DFT results

We ran PET-MAD-S 1.6 (machine-learned potential) on V5Zn [Cmmm] and found that its G_Hill is 42.48 GPa, its Hill-averaged Young's modulus is 116.2 GPa, its Poisson's ratio (Hill) is 0.368, its polycrystalline longitudinal elastic wave velocity vl is 5.535 km/s, its aggregate shear-wave velocity VS is 2.528 km/s and its θD from the mean sound velocity is 357.8 K.

We ran r2SCAN on Sc2AlN3 [P-3m1] and found that its a-axis lattice constant is 3.091 Å, its lattice constant c is 7.532 Å, its density ρ is 4.233 g/cm^3 and its average nearest-neighbour interatomic distance is 2.165 Å.

We ran PBEsol on BaSrZn2Si2 [P-3m1] and found that its cell volume per atom is 24.4 Å³ per atom.

When Fe2PdAl3 [P-3m1] is calculated with HISS (remark: doubtful: the cells may be in different spin or electronic states, so their differences needn't come from the stated change), the excess enthalpy over a mechanical mixture of Pm-3m FeAl and Pm-3m PdAl is 210.5 meV atom⁻¹.

When Al2PAs [R3m] (+2.25% biaxial strain in the (0001) plane) is calculated with TASK, the calculated lowest direct bandgap is 3.199 eV.

When BeMn2O3 [Imm2] is calculated with HSE06 (remark: not the ground state), the average electron effective mass is 0.34 m₀.

When SiSn [R-3m] is calculated with optPBE-vdW, the DOS within ~0.2 eV of EF is 0.217 states/eV per atom and the ⟨vF⟩ is 4.399 10⁵ m/s.

When Nb3Au2 [I4/mmm] (+3% uniaxial strain along [100], other dimensions held) is calculated with PBEsol, the lowest optical phonon frequency at Γ (imaginary shown as negative) is 89.00 1/cm.

When CaPtZnAl2 [I4mm] is calculated with r2SCAN, the phonon resistivity ρph perpendicular to c at T = 300 K is 12.83 μΩ-cm, the phonon-limited resistivity along the c axis at 300 K is 19.00 μΩ-cm, the electron-phonon coupling constant λ is 0.476 and the electronic mean free path at T = 300 K is 8.012 nm.

We ran PET-OMAD-S (machine-learned potential) on SiGe7 [P-4m2] and found that its cell volume per atom is 22.4 Å³ per atom.

We ran HSE06 on PtNi2Si4 [R-3m] (at 3 GPa) and found that its cell volume per atom is 13.3 Å³ per atom.

We ran r2SCAN on Ba2CuAu [P63/mmc] and found that its DOS within ~0.4 eV of EF is 0.743 states/eV per atom, its highest Γ-point phonon frequency of the simulation cell is 133.5 1/cm and its excess enthalpy over a mechanical mixture of P63/mmc BaCu and P63/mmc BaAu is -44.28 meV atom⁻¹.

We ran r2SCAN on Li3CuCl4 [I-42m] (remark: without LO-TO splitting) and found that its ω_max(Γ) is 381 1/cm.

We ran HSE06 on Mg2RuCd [Imm2] (with the lattice vectors of Mg2RuIn) and found that its calculated band gap Eg is 0.00 eV.

We ran HISS+SOC on SBr [Aea2] and found that its calculated band gap Eg is 3.89 eV.

When Y2Sc6O [Fm-3m] is calculated with WC (remark: doubtful: it includes the strain energy of another functional's geometry), the ΔHf is -0.61 eV atom⁻¹.

When Mg2SnZn2Te5 [Imm2] (on the lattice of Cd2SnZn2Te5) is calculated with r2SCAN, the average nearest-neighbour interatomic distance is 2.745 Å and the Mg-site bond length averaged over the 4 nearest neighbours is 2.813 Å.

We ran rev-vdW-DF2 on Sc3SiTe2 [Immm] and found that its ΔHf is -1.15 eV atom⁻¹.

We ran PBEsol on Ag2CdPbS4 [I-42m] and found that its cell volume per atom is 24.5 Å³ per atom.

When In5N3P2 [R-3m] is calculated with optPBE-vdW, the ΔHf is 0.27 eV atom⁻¹.

When Sn2GeSi [Pmm2] is calculated with HSE06 (remark: doubtful: it includes the strain energy of another functional's geometry), the ΔHf is 0.13 eV atom⁻¹.

When TiIrZnAl [F-43m] is calculated with r2SCAN (remark: without LO-TO splitting), the ω_max(Γ) is 297 1/cm.

When Ba3Mg3Pd3Zn2Cd [Cm] is calculated with BEEF-vdW, the DOS within ~0.4 eV of EF is 0.566 states/eV per atom.

When PdNiGe [P4/nmm] (ε_[001] = +1%, uniaxial) is calculated with LDA, the cell volume per atom is 13.0 Å³ per atom.

When AlTe [R-3m] is calculated with rev-vdW-DF2, the cell volume per atom is 31.7 Å³ per atom.

We ran HSE06 on AgBS2 [I-42d] and found that its calculated band gap Eg is 3.02 eV.

We ran r2SCAN on MgZnO2 [P4/nmm] (at 4 GPa) and found that its a-axis lattice constant is 2.977 Å, its lattice constant c is 8.419 Å, its density ρ is 5.416 g/cm^3, its average nearest-neighbour interatomic distance is 2.086 Å, its smallest first-neighbour distance of oxygen is 2.078 Å and its longest O bond length in the first coordination shell is 2.133 Å.

We ran MACE-MPA-0 (machine-learned potential) on Mg2Zr2Al [I4/mmm] and found that its bulk modulus B is 66 GPa.

We ran PET-MAD-S 1.6+D3(BJ) (machine-learned potential) on CdMg6S7 [R3m] and found that its G_Hill is 19.55 GPa, its Hill-averaged Young's modulus is 52.91 GPa, its c11 is 92.88 GPa, its c12 is 46.30 GPa, its c13 is 40.33 GPa and its c33 is 100.5 GPa.

We ran PET-MAD-S 1.6 (machine-learned potential) on ZrNbAlGa3 [R3m] and found that its aggregate shear-wave velocity VS is 3.329 km/s and its θD from the mean sound velocity is 435.4 K.

We ran PET-OMAD-S (machine-learned potential) on MgCdZn2TeS3 [Cm] and found that its bulk modulus B is 58 GPa.

We ran PBEsol on LiBiOSe [P4/nmm] (-2.25% (001) biaxial strain, out-of-plane dimension fixed) and found that its energy relative to the unstrained structure is 11.22 meV atom⁻¹ and its average in-plane normal stress (+ tensile, − compressive) is -4.823 GPa.